First-principles data

AlF3(10-14) [R-3c]/AlAs(110) [F-43m] was studied in r2SCAN+rVV10 with HSE06 band edges, where its valence band step from AlAs to AlF3 equals -7.02 eV and its conduction band step from AlAs to AlF3 equals 1.75 eV.
AgInS2(110) [I-42d]/InGaAs2(112) [P-4m2] [zincblende (110)], fit 2 was studied in r2SCAN+rVV10 (remark: not checked against measurements), where its valence band step from InGaAs2 to AgInS2 equals -0.65 eV and its conduction band step from InGaAs2 to AgInS2 equals -0.10 eV.
Within r2SCAN+rVV10 with HSE06 band edges, R-3c NaNO3(10-11) on Pbca HfO2(011) is found to have a valence band step from HfO2 to NaNO3 of -0.55 eV and a conduction band step from HfO2 to NaNO3 of -1.43 eV.
Cu2CdSiS4(110) [Pmn21]/AlGaN2(010) [Pmc21] [wurtzite (10-10)] was studied in r2SCAN+rVV10 with HSE06 band edges, where its valence band step from AlGaN2 to Cu2CdSiS4 equals 1.57 eV and its conduction band step from AlGaN2 to Cu2CdSiS4 equals -0.46 eV.